{"compound": "gaseous SiF3(OMe)⁻", "system": "doublet, anion of: trifluoro(methoxy)silane", "method": "ωB97X-D3(BJ)", "remark": "the ion is at best metastable", "maximum Hirshfeld Nα − Nβ on one F atom": 0.11, "OCH3 group spin population (Hirshfeld)": 0.20}
{"compound": "gaseous NbF3Cl2⁻", "system": "doublet, anion of: dichlorotrifluoroniobium", "method": "ωB97X-D3(BJ)", "maximum Hirshfeld Nα − Nβ on one F atom": 0.04, "Hirshfeld spin on each Cl": 0.05}
{"compound": "gaseous TaF4(OH)⁺", "system": "doublet, cation of: tetrafluoro(hydroxo)tantalum", "method": "ωB97X-D3(BJ)", "maximum Hirshfeld Nα − Nβ on one F atom": 0.02, "Hirshfeld spin density on the hydroxide ligand": 0.96}
{"compound": "gaseous WF5(NHtBu)⁻", "system": "doublet, anion of: (tert-butylamido)pentafluorotungsten", "method": "ωB97X-D3(BJ)", "maximum Hirshfeld Nα − Nβ on one F atom": 0.06, "Hirshfeld spin population on the tert-butylamido ligand": 0.04}
{"compound": "gaseous C2F3Cl⁺", "system": "doublet, cation of: chlorotrifluoroethylene", "method": "ωB97X-D3(BJ)", "maximum Hirshfeld Nα − Nβ on one F atom": 0.09, "lowest spin population on an individual carbon atom from Hirshfeld analysis": 0.28, "maximum Hirshfeld Nα − Nβ on one C atom": 0.29, "Hirshfeld ρs(Cl)": 0.18}
{"compound": "gaseous C6F12O⁻", "system": "doublet, anion of: perfluoro(2-methyl-3-pentanone)", "method": "ωB97X-D3(BJ)", "maximum Hirshfeld Nα − Nβ on one F atom": 0.04, "lowest spin population on an individual carbon atom from Hirshfeld analysis": 0.01, "maximum Hirshfeld Nα − Nβ on one C atom": 0.35, "Hirshfeld ρs(O)": 0.40}
{"compound": "gaseous SF3Cl⁻", "system": "doublet, anion of: chlorotrifluorosulfur", "method": "ωB97X-D3(BJ)", "maximum Hirshfeld Nα − Nβ on one F atom": 0.09, "Hirshfeld ρs(Cl)": 0.23}
{"compound": "gaseous WF4Cl⁻", "system": "triplet, anion of: chlorotetrafluorotungsten", "method": "ωB97X-D3(BJ)", "maximum Hirshfeld Nα − Nβ on one F atom": 0.10, "Hirshfeld ρs(Cl)": 0.11}
{"compound": "gaseous TiF4(PMe3)⁻", "system": "doublet, anion of: tetrafluoro(trimethylphosphine)titanium", "method": "ωB97X-D3(BJ)", "maximum Hirshfeld Nα − Nβ on one F atom": 0.04, "Hirshfeld spin population of coordinated trimethylphosphine": 0.02}
{"compound": "gaseous NbF4(NHMe)⁻", "system": "doublet, anion of: tetrafluoro(methylamido)niobium", "method": "ωB97X-D3(BJ)", "maximum Hirshfeld Nα − Nβ on one F atom": 0.05, "Hirshfeld spin population on the methylamido ligand": 0.05}
{"compound": "gaseous SiF3(OSiMe3)⁻", "system": "doublet, anion of: trifluoro(trimethylsiloxy)silane", "method": "ωB97X-D3(BJ)", "remark": "the ion is at best metastable", "maximum Hirshfeld Nα − Nβ on one F atom": 0.11, "Hirshfeld spin population on the trimethylsiloxo ligand": 0.05}
{"compound": "gaseous WF3Cl3⁻", "system": "doublet, anion of: trichlorotrifluorotungsten", "method": "ωB97X-D3(BJ)", "maximum Hirshfeld Nα − Nβ on one F atom": 0.07, "Hirshfeld spin on each Cl": 0.05}